1. orthorhombic HfCo2Si2 in Pbcm, No. 57: DFT (r2SCAN) formation energy -0.6 eV/atom
2. rhombohedral YCu3S3 in R-3, No. 148: DFT (r2SCAN) formation energy -1.0 eV/atom
3. rhombohedral Mg4NiTe4 in R3m, No. 160: r2SCAN+rVV10 formation energy -0.7 eV/atom
4. tetragonal Tm2BiAuV4O16 in P-4m2, No. 115: DFT (r2SCAN) formation energy -2.5 eV/atom
5. hexagonal Ti3W4C7 in P6_3/mmc, No. 194: DFT (r2SCAN) formation energy -0.5 eV/atom
6. trigonal La6Ti4TcSb6SiO36 in P3, No. 143: DFT (r2SCAN) formation energy -2.7 eV/atom
7. orthorhombic Ba2NbAs3 in Pnma, No. 62, spin polarisation off: r2SCAN+rVV10 formation energy -1.1 eV/atom
8. trigonal NaLi11Cu6Sn5Ge in P3m1, No. 156: DFT (r2SCAN) formation energy -0.3 eV/atom
9. rhombohedral NaLuO2 in R-3m, No. 166: DFT (r2SCAN) formation energy -3.1 eV/atom
10. tetragonal VO2 in I4/m, No. 87: r2SCAN+U formation energy -2.4 eV/atom; vs experiment: VO2 (distorted TiO2 type, P21/c): formation enthalpy = -718 kJ/mol
11. SrMg2I6 in P-31m: DFT (r2SCAN) formation energy -1.4 eV/atom
12. Hf2Au2H in P-4m2: DFT (r2SCAN) formation energy -0.6 eV/atom